Computed values

r2SCAN meta-GGA predicts that tantalum [No. 229] (sheared along [1-11] on (110), cell otherwise free to relax) (remark: the structure may change to another form before the highest stress) has a separation of the neighboring tantalum atoms pulled apart most when sheared to 12.2% strain of 3.486 Å, a separation of the neighboring tantalum atoms pulled apart most when sheared to 14% strain of 3.514 Å, a separation of the neighboring tantalum atoms pulled apart most when sheared to 17.5% strain of 3.577 Å, a separation of the neighboring tantalum atoms pulled apart most when sheared to 21% strain of 3.648 Å, a separation of the neighboring tantalum atoms pulled apart most when sheared to 22.8% strain of 3.686 Å and a separation of the neighboring tantalum atoms pulled apart most when sheared to 24.5% strain of 3.728 Å.